With transition-state theory with Eckart tunneling on PBE0-D3(BJ)//ωB97X-D3(BJ), we obtain for the gas-phase reaction HN(CH3)2 + SiF(OSiH3)3 → HF + Si(OSiH3)3(N(CH3)2) (second reactant: a molecular model of a fluoride; surface modeled: silica) (remark: not checked against measurements) a log10 of the high-pressure-limit rate constant (cm³ molecule⁻¹ s⁻¹) at 100 °C of -24.3, a log10 of the high-pressure-limit rate constant (cm³ molecule⁻¹ s⁻¹) at 200 °C of -22.6, a log10 of the high-pressure-limit rate constant (cm³ molecule⁻¹ s⁻¹) at 300 °C of -21.4 and a log10 of the high-pressure-limit rate constant (cm³ molecule⁻¹ s⁻¹) at 400 °C of -20.5.
Calculations on the gas-phase reaction H2O + cyclo[NHSiH2NHSiH2] → NH2SiH2NHSiH2OH (second reactant: a molecular model of a silazane ring of two Si; surface modeled: silicon nitride) with transition-state theory with Eckart tunneling on PW6B95-D3(BJ)//ωB97X-D3(BJ) (remark: not checked against measurements; a structure keeps a stray imaginary mode) yield a log10 of the high-pressure-limit rate constant (cm³ molecule⁻¹ s⁻¹) at 100 °C of -21.6, a log10 of the high-pressure-limit rate constant (cm³ molecule⁻¹ s⁻¹) at 200 °C of -19.9, a log10 of the high-pressure-limit rate constant (cm³ molecule⁻¹ s⁻¹) at 300 °C of -18.8 and a log10 of the high-pressure-limit rate constant (cm³ molecule⁻¹ s⁻¹) at 400 °C of -17.9.
With transition-state theory with Eckart tunneling on PBE0-D3(BJ)//ωB97X-D3(BJ), we obtain for the gas-phase abstraction Ru(EtCp)2 + CH3 → Ru(cyclo[C(CH2CH2)CHCHCHCH])(EtCp) + CH4 (remark: not checked against measurements) a log10 of the high-pressure-limit rate constant (cm³ molecule⁻¹ s⁻¹) at 100 °C of -17.9, a log10 of the high-pressure-limit rate constant (cm³ molecule⁻¹ s⁻¹) at 200 °C of -17.1, a log10 of the high-pressure-limit rate constant (cm³ molecule⁻¹ s⁻¹) at 300 °C of -16.4 and a log10 of the high-pressure-limit rate constant (cm³ molecule⁻¹ s⁻¹) at 400 °C of -15.9.
With transition-state theory with Eckart tunneling on r2SCAN-D4//ωB97X-D3(BJ), we obtain for the exchange reaction SiCl4(g) + SiH3N(CH3)2(g) → SiCl3N(CH3)2(g) + SiH3Cl(g) (remark: not checked against measurements; part of the path wasn't followed, so the barrier may be higher) a log10 of the high-pressure-limit rate constant (cm³ molecule⁻¹ s⁻¹) at 100 °C of -26.4, a log10 of the high-pressure-limit rate constant (cm³ molecule⁻¹ s⁻¹) at 200 °C of -24.2, a log10 of the high-pressure-limit rate constant (cm³ molecule⁻¹ s⁻¹) at 300 °C of -22.7 and a log10 of the high-pressure-limit rate constant (cm³ molecule⁻¹ s⁻¹) at 400 °C of -21.6.
Calculations on the formation of SiF3 and HF from SiF4 and a free H atom via gas-phase abstraction with transition-state theory with Eckart tunneling on ωB97M-V//ωB97X-D3(BJ) yield a log10 of the high-pressure-limit rate constant (cm³ molecule⁻¹ s⁻¹) at 100 °C of -35.3, a log10 of the high-pressure-limit rate constant (cm³ molecule⁻¹ s⁻¹) at 200 °C of -29.9, a log10 of the high-pressure-limit rate constant (cm³ molecule⁻¹ s⁻¹) at 300 °C of -26.3 and a log10 of the high-pressure-limit rate constant (cm³ molecule⁻¹ s⁻¹) at 400 °C of -23.8.
Calculations on the silylation channel of the gas-phase VOCl3 + Si2H6 reaction leading to VO(SiH3)Cl2 + SiH3Cl with transition-state theory with Eckart tunneling on PW6B95-D3(BJ)//ωB97X-D3(BJ) (remark: not checked against measurements) yield a log10 of the high-pressure-limit rate constant (cm³ molecule⁻¹ s⁻¹) at 100 °C of -32.2, a log10 of the high-pressure-limit rate constant (cm³ molecule⁻¹ s⁻¹) at 200 °C of -28.4, a log10 of the high-pressure-limit rate constant (cm³ molecule⁻¹ s⁻¹) at 300 °C of -26.0 and a log10 of the high-pressure-limit rate constant (cm³ molecule⁻¹ s⁻¹) at 400 °C of -24.3.
With transition-state theory with Eckart tunneling on ωB97M-V//ωB97X-D3(BJ), we obtain for the gas-phase reaction of Ru(dmbd)(CO)2 with H2O yielding RuH(dmbd)(OH)(CO)2 via oxidative addition (dmbd: 2,3-dimethylbutadiene) (remark: this method missed its lab check on rates; part of the path wasn't followed, so the barrier may be higher; may be far slower at low pressure) a log10 of the high-pressure-limit rate constant (cm³ molecule⁻¹ s⁻¹) at 100 °C of -26.7, a log10 of the high-pressure-limit rate constant (cm³ molecule⁻¹ s⁻¹) at 200 °C of -24.0, a log10 of the high-pressure-limit rate constant (cm³ molecule⁻¹ s⁻¹) at 300 °C of -22.2 and a log10 of the high-pressure-limit rate constant (cm³ molecule⁻¹ s⁻¹) at 400 °C of -20.9.
Calculations on the gas-phase protolysis MoCl5 + HI → MoCl4I + HCl with transition-state theory with Eckart tunneling on PW6B95-D3(BJ)//ωB97X-D3(BJ) (remark: the same calculation in ωB97M-V missed its lab check on rates) yield a log10 of the high-pressure-limit rate constant (cm³ molecule⁻¹ s⁻¹) at 100 °C of -16.3, a log10 of the high-pressure-limit rate constant (cm³ molecule⁻¹ s⁻¹) at 200 °C of -15.7, a log10 of the high-pressure-limit rate constant (cm³ molecule⁻¹ s⁻¹) at 300 °C of -15.3 and a log10 of the high-pressure-limit rate constant (cm³ molecule⁻¹ s⁻¹) at 400 °C of -15.0.
With transition-state theory with Eckart tunneling on ωB97M-V//ωB97X-D3(BJ), we obtain for the gas-phase reaction Ru(C2H5)Cp(CO) + SiH3NHSiH3 → RuH(N(SiH3)2)(C2H5)Cp(CO) (second reactant: a molecular model of an imide bridge; surface modeled: silicon nitride) (remark: not checked against measurements) a log10 of the high-pressure-limit rate constant (cm³ molecule⁻¹ s⁻¹) at 100 °C of -26.2, a log10 of the high-pressure-limit rate constant (cm³ molecule⁻¹ s⁻¹) at 200 °C of -24.1, a log10 of the high-pressure-limit rate constant (cm³ molecule⁻¹ s⁻¹) at 300 °C of -22.7 and a log10 of the high-pressure-limit rate constant (cm³ molecule⁻¹ s⁻¹) at 400 °C of -21.6.
Calculations on the exchange reaction ZnCl2(g) + SiH2Cl2(g) → ZnHCl(g) + SiHCl3(g) with transition-state theory with Eckart tunneling on r2SCAN-D4//ωB97X-D3(BJ) (remark: not checked against measurements) yield a log10 of the high-pressure-limit rate constant (cm³ molecule⁻¹ s⁻¹) at 100 °C of -24.5, a log10 of the high-pressure-limit rate constant (cm³ molecule⁻¹ s⁻¹) at 200 °C of -22.2, a log10 of the high-pressure-limit rate constant (cm³ molecule⁻¹ s⁻¹) at 300 °C of -20.8 and a log10 of the high-pressure-limit rate constant (cm³ molecule⁻¹ s⁻¹) at 400 °C of -19.7.
Calculations on the gas-phase reaction Si(CH3)3(NHSi(CH3)3) + SiF(OH)(OSiH3)2 → Si(CH3)3(OSiF(OSiH3)2) + Si(CH3)3(NH2) (second reactant: a molecular model of a silanol beside a fluoride; surface modeled: silica) with transition-state theory with Eckart tunneling on PBE0-D3(BJ)//ωB97X-D3(BJ) (remark: not checked against measurements) yield a log10 of the high-pressure-limit rate constant (cm³ molecule⁻¹ s⁻¹) at 100 °C of -25.6, a log10 of the high-pressure-limit rate constant (cm³ molecule⁻¹ s⁻¹) at 200 °C of -24.1, a log10 of the high-pressure-limit rate constant (cm³ molecule⁻¹ s⁻¹) at 300 °C of -23.1 and a log10 of the high-pressure-limit rate constant (cm³ molecule⁻¹ s⁻¹) at 400 °C of -22.4.
With transition-state theory with Eckart tunneling on ωB97M-V//ωB97X-D3(BJ), we obtain for the reaction of SiF4 with HCOOH to form SiF3OCHO and HF in the gas phase (remark: this method missed its lab check on rates) a log10 of the high-pressure-limit rate constant (cm³ molecule⁻¹ s⁻¹) at 100 °C of -21.0, a log10 of the high-pressure-limit rate constant (cm³ molecule⁻¹ s⁻¹) at 200 °C of -19.6, a log10 of the high-pressure-limit rate constant (cm³ molecule⁻¹ s⁻¹) at 300 °C of -18.6 and a log10 of the high-pressure-limit rate constant (cm³ molecule⁻¹ s⁻¹) at 400 °C of -17.9.